Simulation summary

formula, space group, case, functional, remark, result
monoclinic Ag₃P₁₁, Cm, "P monovacancy, site 4b at 0.33 0.28 0.27", DD-RSH-CAM, further charges may be stable, (1+/1-) transition level above the valence band 0.97 eV; (1+/1-) transition level below the conduction band 0.49 eV
triclinic ZnInGaTe₃S(001) slab, P1, "top layer a half layer of Ga, then Te, from the bulk band edges", r2SCAN+rVV10, -, IP 5.82 eV
triclinic Mg₂B₂O₅(10-2) slab, -, "top layer O, then O and Mg₂B₂O, from the bulk band edges", DFT-HSE06, -, EA 0.53 eV
CdZnTeSe, Cc, "(20-1) surface, ending in ZnTe over CdSe and, on the other side, ending in CdSe over ZnTe", r2SCAN+rVV10, -, average surface energy 0.45 J m-2; mean direction-averaged surface stress (tensile positive) 0.3 N/m
monoclinic PdTe₂O₅(11-2) slab, C2/c, "top layer O, then O and O", r2SCAN+rVV10, -, surface energy per unit area 0.44 J m-2
rhombohedral BaSnF₆, R-3, "Nd-on-Ba substitution, in the growth that favours it most", r2SCAN with HSE06 band edges, -, formation energy ΔEf with the Fermi level at the center of the bandgap -0.31 eV
monoclinic Ca₄Al₂Si₂O₁₁, C2, Ti-on-Al substitution, r2SCAN with HSE06 band edges, -, (2-/3-) triple acceptor level above the valence band 6.17 eV; (2-/3-) triple acceptor level below the conduction band 0.40 eV
trigonal InSb₂Se₃(0001) slab, P-3m1, "top layer Se, then In", r2SCAN+rVV10, -, "Se surface-atom displacement along the outward normal, referenced to the slab center 0.00 Å"
In8As7P, F-43m, "As on In's site, site 16e at 0.13 0.13 0.13", r2SCAN+rVV10 with HSE06 band edges, further charges may be stable, no. of unpaired e⁻ (charge +1) 1; no. of unpaired e⁻ (charge 0) 0.00
hexagonal NiPdSi(11-21) slab, P-62m, "top layer NiSi, then Pd", DFT-r2SCAN, -, work function φ 4.87 eV
triclinic Bi₄Nb₂O₁₁(010) slab, P-1, "top layer BiO, then O", DFT-r2SCAN, -, "O surface-atom displacement along the outward normal, referenced to the slab center -0.16 Å; Bi surface-atom displacement along the outward normal, referenced to the slab center -0.32 Å"
orthorhombic SnSO₄, Pnma, "neutral O monovacancy, site 4c at 0.42 0.25 0.9, O-rich", r2SCAN+rVV10, -, ΔEf 2.72 eV